HSE06 hybrid DFT predicts that Ba3PtAs4 [Immm] has a calculated band gap of 0.10 eV.

HSE06 hybrid DFT gives NaAsTeO6 [P-31c] a calculated band gap of 4.76 eV.

r2SCAN+rVV10 predicts that Ag2InSnTe4 [I-42m] has a calculated band gap of 0.00 eV.

r2SCAN+rVV10 gives LaBi2Cu2O4Se2 [I4/mmm] a calculated band gap of 0.00 eV.

HSE06 hybrid DFT predicts that AgAl5S8 [F-43m] has a calculated band gap of 2.39 eV.

HSE06 hybrid DFT predicts that Sr2Zn7F18 [P-1] has a calculated band gap of 6.67 eV.

HSE06 hybrid DFT gives NiRh2Pt5 [Fmmm] a calculated band gap of 0.00 eV.

r2SCAN meta-GGA gives ScCuAu [I4mm] a calculated band gap of 0.00 eV.